First-principles data

DFT-r2SCAN predicts that monoclinic Na4GeO3 (space group Cc) has a ⟨d⟩ from the Ge site to its 3 NNs of 1.846 Å.